DFT results

Crystal	System	Functional	Remark	Nearest-neighbour distance from the molecule's H to inhibitor O [Å]	Precursor Hf height above the top non-hydrogen atom of the undisturbed layer [Å]	q_Bader of the adsorbed molecule [e]
amorphous Si3N4 with 4.3 NH2 and 4.3 NH per nm²	(cyclopentadienyl)tris(dimethylamido)hafnium adsorbed on a full inhibitor layer of acetic acid (bound by AcOH + NH2* → C2H3O2* + NH3; 4.3 per nm²), less one molecule per cell,, 1.16 nm² cell	r2SCAN+rVV10	one patch of a glass that a learned potential made; the slab has a lower form	2.25	1.2	0.03